Computed values

r2SCAN+rVV10 run on OH-functionalized amorphous HfO2 (6.7 groups/nm²), reaction O-H* + Si2Cl6 → O-Si(SiCl3)Cl2* + HCl (first ligand exchange; SiCl3 = trichlorosilyl), 1.19 nm² cell (remark: one patch of a glass that a learned potential made; other bonds change too; the saddle covers only part of the step) finished: TS bond length of the new H-Cl bond = 2.07 angstrom, TS bond length of the new Si-O bond = 1.69 angstrom, TS bond length of the scissile O-H bond = 0.99 angstrom, TS bond length of the scissile Si-Cl bond = 2.68 angstrom